ordered ZrI0.5Cl0.5Br2 in Pm was studied in r2SCAN+D3(BJ), where its highest zone-centre vibration of the computed cell equals 293.5 cm⁻¹ and its energy of mixing from ZrIBr2 and ZrClBr2 in the Ama2 structure equals -5.779 meV/atom.

Within DFT-LDA, AgBi2PO6 in P2/m is found to have a highest zone-centre vibration of the computed cell of 608.4 cm⁻¹.

Within GGA-PBEsol, CdHfO3 (cadmium hafnate) in R3c is found to have a highest zone-centre vibration of the computed cell of 757.5 cm⁻¹.

In2GaAlAs2P2 in Cm was studied in GGA-PBEsol, where its highest zone-centre vibration of the computed cell equals 399.8 cm⁻¹ and its energy of mixing from In2GaAlAs4 and In2GaAlP4 in the Cm structure equals 4.868 meV/atom.

Mg2CdZnS4 in Amm2 was studied in r2SCAN meta-GGA, where its highest zone-centre vibration of the computed cell equals 362.1 cm⁻¹.

Within GGA-PBEsol, CdMgSSe in Pmn21 is found to have a highest zone-centre vibration of the computed cell of 338.7 cm⁻¹.

Within GGA-PBEsol, Rb2KTeF in P4/mmm is found to have a highest zone-centre vibration of the computed cell of 224.6 cm⁻¹ and an energy of mixing from Rb3TeF and K3TeF in the Pm-3m structure of 7.201 meV/atom.

Fe5Ge in C2/m was studied in SevenNet-l3i5 (machine-learned potential), where its highest zone-centre vibration of the computed cell equals 258.3 cm⁻¹.